Simulation summary

| Crystal | Space group | System | Functional | V/N [Å3/atom] |
|---|---|---|---|---|
| Al2GaAs3 | No. 156 | +2.4% biaxial strain in the (0001) plane | PET-MAD-S 1.6+D3(BJ) (machine-learned potential) | 23.4 |